DFT-LDA gives the (001) surface of CrB-type SrGe in Cmcm (10.3 Å film) a density of states within about 0.2 eV of the Fermi energy of 0.446 states/eV per atom. r2SCAN+rVV10 gives Cl3LiMn in R-3, rhombohedral (remark: doubtful) an electron band mass of 3.13 m_0.